Q: What does PBEsol give for tetragonal Ga2NAs in P-4m2, No. 115?
A: The volume is 16.4 Å³ per atom.

Q: What does PBE+D3(BJ) give for V3ReS6Se2 in P3m1?
A: The computed band gap is 0.00 eV.

Task: estimate the LDA result for PtSiCSn in P3m1 (+1.5% biaxial strain in the (0001) plane).
Answer: density of states within about 0.2 eV of the Fermi level 0.353 states/eV per atom

Q: What does r²SCAN give for hexagonal ZrSiC2 in P6_3mc, No. 186?
A: The volume is 13.3 Å³ per atom.

Task: estimate the PBEsol result for tetragonal TiSnPb2O6 in P4/mmm, No. 123 (under 6 GPa).
Answer: volume 12.4 Å³ per atom

Q: What does HSE06@PBE give for ZnS in P63mc (started as P63mc (form 1))?
A: The computed smallest direct gap is 3.429 eV.
When ZnS (β, F-43m) is measured, the band gap is 3.6 eV (0 K).

Task: estimate the PBEsol result for tetragonal Al5V2 in P4/mbm, No. 127 (+1% (001) biaxial strain).
Answer: strain normal to the (001) plane -0.324 %

Q: What does PBEsol give for orthorhombic Ga4As3Sb in Pmm2, No. 25?
A: The lattice constant a is 4.083 Å, the lattice constant b is 8.175 Å, the lattice constant c is 5.770 Å, the density is 5.392 g/cm³ and the mean distance to the nearest neighbour is 2.475 Å.

Q: What does PBEsol give for rhombohedral Ru8GeSi7 in R3, No. 146 (remark: doubtful: the gap is so narrow that the bands may be inverted)?
A: The mean electron mass is 1.37 electron masses.

Task: estimate the LDA result for orthorhombic MoLiPO5 in Pnma, No. 62 (+1% (100) biaxial strain).
Answer: net moment 0.20 μB per atom

Task: estimate the PBE+D3(BJ) result for orthorhombic Cd6SeSTe4 in C222, No. 21.
Answer: hole mass (harmonic mean over directions) 0.167 m_e

Task: estimate the PBE result for TiVW2N2 in C2221.
Answer: volume 11.7 Å³ per atom

Q: What does PBE+D3(BJ) give for triclinic ZnSn3O4 in P-1, No. 2?
A: The volume is 17.3 Å³ per atom.

Q: What does mBJ give for tetragonal GeSc2Se2Te2 in I-4m2, No. 119?
A: The computed smallest direct gap is 0.947 eV.

Task: estimate the PBE+D2 result for a sheet of InS (-0.8% uniaxial strain in its plane, at right angles to a shortest lattice vector).
Answer: electron affinity 4.63 eV

Q: What does PBE give for monoclinic Sn2Hg3MgSe8 in C2, No. 5?
A: The energy of formation is -0.40 eV per atom.